Calculated properties

Bi3SbSe4Te2 [Cm, #8] was studied in HSE06+D3(BJ), where its mean electron effective mass equals 0.15 electron masses.
Within r2SCAN, TlPF6 [R-3, #148] is found to have a mean electron effective mass of 0.73 electron masses.
Within TASK, BeCdSi2As4 [I-4] (remark: doubtful) is found to have a mean electron effective mass of 0.34 electron masses.
Within HSE06, VRbOBr2Cl2 [C2, #5] (remark: doubtful: it relaxed to a cell whose proportions differ from the given one's by over 8%) is found to have a mean electron effective mass of 3.17 electron masses.
NaPS [P2_1/m, #11] was studied in r2SCAN, where its mean electron effective mass equals 0.35 electron masses.
Within PBEsol, B3PAsSb [P3m1] is found to have a mean electron effective mass of 0.31 electron masses.
Ba3Ca3SeS5 [Cm] was studied in HSE06 (remark: doubtful), where its mean electron effective mass equals 0.42 electron masses.
Within HSE06, Hf2N2S [I4/mmm, #139] (remark: doubtful) is found to have a mean electron effective mass of 0.35 electron masses.
Within mBJ, AlGaNSb [Cc, #9] is found to have a mean electron effective mass of 0.13 electron masses.
Sc2O2S [P-3m1, #164] was studied in WC, where its mean electron effective mass equals 0.79 electron masses.
Within r2SCAN, Zn2MgK2Se4 [C2/m, #12] is found to have a mean electron effective mass of 0.23 electron masses.
Zn3Be2Se4Te [R3m, #160] was studied in vdW-DF-cx, where its mean electron effective mass equals 0.14 electron masses.
Within PBEsol, OsNaKO4 [I-4, #82] is found to have a mean electron effective mass of 2.66 electron masses.
Within rev-vdW-DF2, ordered Ba2SiSe3.5S0.5 [Pm, #6] (remark: doubtful) is found to have a mean electron effective mass of 0.46 electron masses.
Nb2Ca4Se9 [P6_3/m, #176] was studied in r2SCAN, where its mean electron effective mass equals 0.74 electron masses.
CuZnBa4O6 [C2/m, #12] was studied in PBEsol (remark: doubtful: two programs disagree under PBEsol), where its mean electron effective mass equals 0.58 electron masses.
Within PBEsol, AgLi3Br4 [I-42m, #121] is found to have a mean electron effective mass of 0.37 electron masses.
VLu2AsO8 [I-4m2, #119] was studied in PBEsol, where its mean electron effective mass equals 2.13 electron masses.
Hf2HgI2Br2 [C2/m] was studied in LDA, where its mean electron effective mass equals 0.37 electron masses.
SnAlO3 [P-31m, #162] was studied in LAK, where its mean electron effective mass equals 0.37 electron masses.
ZrAl2O5 [Cmcm, #63] was studied in HLE16, where its mean electron effective mass equals 3.62 electron masses.
Within LDA, Al2GeO5 [Cmcm, #63] is found to have a mean electron effective mass of 0.44 electron masses.
Within GAM, InTlK2I4 [P2/m, #10] is found to have a mean electron effective mass of 0.40 electron masses.
Within r2SCAN, LiGaSTe [I212121] is found to have a mean electron effective mass of 0.34 electron masses.
Ba2TeSe2S [P1] was studied in mBEEF (remark: doubtful: the gap is so narrow that the bands may be inverted), where its mean electron effective mass equals 0.03 electron masses.
RbAgSe [P63/mmc] was studied in GAM (remark: doubtful: the gap is so narrow that the bands may be inverted), where its mean electron effective mass equals 0.05 electron masses.
Zr2HfBa3O9 [P-3m1, #164] was studied in PBEsol, where its mean electron effective mass equals 0.48 electron masses.
Cd2BeO3 [Imm2, #44] was studied in r2SCAN, where its mean electron effective mass equals 0.21 electron masses.
Within GAM, Al2SeS [R3m] is found to have a mean electron effective mass of 0.52 electron masses.
Within AK13, Li2AlBSe4 [I-4] is found to have a mean electron effective mass of 1.79 electron masses.
Within r2SCAN, SnSrBa [F-43m, #216] is found to have a mean electron effective mass of 0.96 electron masses.
Rb2HfClBr5 [I4mm] was studied in r²SCAN+D3(BJ) (remark: doubtful), where its mean electron effective mass equals 1.30 electron masses.